| Crystal | Symmetry | System | Theory | Remark | Result |
|---|---|---|---|---|---|
| Y$_2$GeCl$_2$ | P-3m1 | - | HSE06+D3 | - | V/N 26.9 Å^3/atom |
| AlFe$_5$Mn$_2$ | I4/mmm | - | PBEsol | - | net magnetization 1.20 Bohr magnetons per atom |
| In$_2$S$_2$Se | R-3m | ultrathin sheet, N = 2 layers | rVV10 | doubtful: the cells may differ in a second way, such as a distortion that only some of them made, so their differences needn't come from the stated change | hole effective mass (harmonic mean over directions) 1.629 m₀ |
| Ir$_2$B$_3$(10-10) slab | P6$_3$/mmc | 10.7 Å slab | HSE12 | - | theoretical band gap E$_g$ 0.00 eV |
| K2NiF4-type C2S | I4/mmm | Ni at the Ca position (Ni$_{\mathrm{Ca}}$), dopant: Ni, 25% | PBEsol+U | - | total magnetization of the cell 2 μ_B; maximum local spin moment 1.703 μ_B |
| Zr$_8$C$_5$N$_3$ | R-3m | O at the N position (O$_{\mathrm{N}}$), 1 of 6 replaced | HSE06 | doubtful: it includes the strain energy of another functional's geometry | substitution energy -1.79 eV |
| AlAg$_2$(001) slab | P4/nmm | 12.0 Å slab | PBEsol | - | WF 4.58 eV |
| Sn$_4$NiPd(010) slab | P2$_1$/c | 10.4 Å slab | r²SCAN | - | near-Fermi-level density of states (DOS, window half-width ≈ 0.2 eV) 0.361 states/eV per atom |
| NiMg$_{11}$Sr | P-1 | neutral Mg monovacancy (V$_{\mathrm{Mg}}$) (next to 10 Mg), supercell of 26 atoms | PBEsol | - | near-Fermi-level density of states (DOS, window half-width ≈ 0.4 eV) 0.541 states/eV per atom |
| Hf2Zr2Zn2In5 | Pm | - | PBEsol | - | V/N 20.1 Å^3/atom |
| SnZr$_4$Se$_{10}$ | C2/m | - | r2SCAN+D3(BJ) | - | V/N 25.8 Å^3/atom |
| GaZn$_3$O$_4$ | I-42m | Pb at the Ga position (Pb$_{\mathrm{Ga}}$), 1 of 4 replaced | r2SCAN+rVV10 | - | near-Fermi-level density of states (DOS, window half-width ≈ 0.4 eV) 0.086 states/eV per atom |